Calculated properties

formula	system	method	remark	Ir 4f7/2 core-level binding energy (CLBE, Fermi-level reference, aligned to one measured peak) [eV]	Ir 4f7/2 core-level shift with respect to the substrate line [eV]
bare Ir(111)	surface Ir atom (bonded to 9 Ir, and to O of the adsorbate; level with the adsorbate-free surface's top heavy atom) beside intact adsorbed WOCl4, coverage 0.98 per nm²	RPBE ΔSCF on r2SCAN+rVV10 geometries	its lab check passed, but had no case like this; partly dissociated, with a bond stretched by over 18%; at best metastable, as a reacted form is lower	60.72	-0.08